Computed values

We ran PBEsol on AlRhPdZn (space group F-43m, no. 216) and found that its bulk modulus is 189 GPa.
When FeB-type HfSi is calculated with r²SCAN, the bulk modulus is 162 GPa.
We ran PET-OMAD-S (machine-learned potential) on RbTlGe₂Cl₆ (space group R3, no. 146) and found that its bulk modulus is 10 GPa.
We ran PET-OMat-S (machine-learned potential) on Ti₄MoIr₃ (space group I4/mmm, no. 139) and found that its bulk modulus is 210 GPa.
When Al3ZnP2 (space group C2/m) is calculated with PET-MAD-S 1.6 (machine-learned potential), the bulk modulus is 79 GPa.
We ran rigid-ion Morse (force field) on LiFeSn₂O₆ (space group R3, no. 146) (remark: not the ground state) and found that its bulk modulus is 155 GPa.
We ran PBEsol on ScInN₂ (space group Cmmm, no. 65) and found that its bulk modulus is 194 GPa.
We ran PET-OMat-S (machine-learned potential) on CaMg₆Y (space group P-6m2, no. 187) and found that its bulk modulus is 34 GPa.